DFT results

Formula  Theory  Result
substitutional Cu at the Ti site 1.1 Å below the Si/Ti-terminated Ti₅Si₃(0001) surface  rev-vdW-DF2  vertical offset of Cu above the highest atoms of the clean substrate -1.06 angstrom; deviation of the copper atom from the regular lattice position 0.07 angstrom; Cu–Si NN distance 2.47 angstrom; Cu–Ti NN distance 2.74 angstrom; partial charge on Cu from Bader analysis -0.20 e; largest host-lattice atomic displacement u_max 0.10 angstrom
Cu in place of one Ti atom 2.2 Å below the TiN(100) surface  rev-vdW-DF2  vertical offset of Cu above the highest atoms of the clean substrate -1.90 angstrom; deviation of the copper atom from the regular lattice position 0.30 angstrom; Cu–N NN distance 2.09 angstrom; Cu–Ti NN distance 2.73 angstrom; partial charge on Cu from Bader analysis 0.66 e; largest host-lattice atomic displacement u_max 0.18 angstrom